Calculated properties

[ωB97X-D3(BJ)] saddle point for the gas-phase Al(CH₃)₂Cl + SnCl₄ → Al(CH₃)Cl₂ + Sn(CH₃)Cl₃ ligand-exchange reaction, singlet reaction channel: Sn···C separation in the nascent bond = 2.72 Å, Mayer bond order of the forming Sn-C bond = 0.31
[ωB97X-D3(BJ)] the gas-phase ligand exchange Sn(CH3)4 + Si2H6 → SnH(CH3)3 + CH3SiH2SiH3: d(Sn-C) for the reacting bond of reactant 1 = 2.14 Å, Mayer bond order in reactant 1 of the Sn–C bond involved in the reaction = 1.02, Hirshfeld atomic charge on tin in reactant 1 = 0.52 e, reacting Si-H bond distance in reactant 2 = 1.49 Å, MBO of the reacting Si–H bond in reactant 2 = 0.95, Si Hirshfeld charge (reaction site, second reactant) = 0.2 e